With DFT (r2SCAN), we obtain for Rb3ZnF6 [P-1, No. 2] (on the lattice of K3ZnF6) a density of states within about 0.2 eV of the Fermi level of 0.794 states/eV per atom.

Calculations on Ag8Ge [I4/mmm, No. 139] with SevenNet-0 (machine-learned potential) yield a volume of 18.1 Å³/atom.

With DFT (PBEsol), we obtain for Cd4SnSe5 [Imm2, No. 44] a volume of 29.7 Å³/atom.

With MACE-MPA-0 (machine-learned potential), we obtain for MgHfZnGa [Pmmm, No. 47] (+2.25% biaxial strain in the (010) plane) (remark: without LO-TO splitting) a top optical phonon of 244 cm-1.

Calculations on ordered GeS0.25Se0.25Te0.5 [R3m, No. 160] (at 4.5 GPa) with HISS yield a volume of 22.5 Å³/atom.

With DFT (PBEsol), we obtain for ordered BaZr0.5Ti0.5N2 [P4mm, No. 99] (remark: doubtful: two programs disagree under PBEsol) a mean electronic relative permittivity of 9.585 and a long-wavelength refractive index (mean over directions) of 3.096.

With hybrid DFT (HSE06), we obtain for TiRh [Cmmm] a density of states within about 0.4 eV of the Fermi level of 0.534 states/eV per atom.

With MACE-MPA-0 (machine-learned potential), we obtain for MgMn2Zn4O7 [R3m, No. 160] (remark: not the ground state) a lowest optical phonon at the zone centre (negative if imaginary) of 36.23 cm⁻¹.